Simulation summary

L21 Ni2ScSn by PET-OMAD-S (machine-learned potential) -> vL (polycrystal) 5.098 km s⁻¹, polycrystalline transverse sound velocity 2.622 km s⁻¹, Debye characteristic temperature from elastic data 356.8 K
γ-AlTi [P4/mmm], (001) plane strained biaxially by -1.5% by optB88-vdW -> volume 15.9 A^3/atom
CHfNTi [P4/mmm] by PBEsol -> elastic stiffness c13 105.8 GPa, elastic stiffness c33 559.9 GPa, elastic stiffness c44 173.3 GPa, direction-averaged Drude plasma frequency 5.951 eV, Drude ħω_p (ab-plane component) 5.872 eV, unscreened plasma frequency along c 6.105 eV
NbAs2 [C2/m] by PET-OMAD-S (machine-learned potential) -> K0 123 GPa
LaZn [Pm-3m], external pressure of 4 GPa by PBE -> electronic DOS in a window of about ±0.2 eV centered on the Fermi energy 0.973 states/eV per atom, mean Fermi velocity ⟨vF⟩ 4.432 10⁵ m/s
SnSiO4 [I41/amd] by GLLB-SC -> conduction-band effective mass 0.33 m0
C2HfSi [R3m] by PBEsol (remark: doubtful) -> harmonic mean of the directional hole effective masses 1.215 m0
C15 LaRh2 [Fd-3m] by PBEsol -> electrical resistivity at 300 K 28.3 μΩ cm
C2HfTa [P4/nmm], 2/2 SL by PBE -> calculated bandgap 0.00 eV
NaTl-type LiZn by r2SCAN -> elastic stiffness c44 51.15 GPa, direction-averaged Drude plasma frequency 8.070 eV, bulk resistivity × MFP, directional mean 8.500 10⁻¹⁶ Ω m², VRH Poisson's ratio 0.236, vL (polycrystal) 4.545 km s⁻¹, polycrystalline transverse sound velocity 2.672 km s⁻¹
wurtzite OZn, external pressure of 2 GPa by PBEsol -> Debye characteristic temperature from elastic data 378.9 K; vs experimental value: OZn (wurtzite, P63mc) at ambient pressure: Debye temperature 400 K (300 K)
TiTaN2 [P-6m2] by r2SCAN -> bulk resistivity × MFP, directional mean 11.38 10⁻¹⁶ Ω m², ab-plane ρ × λ 17.40 10⁻¹⁶ Ω m², out-of-plane (c-axis) ρλ product 6.726 10⁻¹⁶ Ω m², VRH Poisson's ratio 0.265, vL (polycrystal) 7.258 km s⁻¹, polycrystalline transverse sound velocity 4.104 km s⁻¹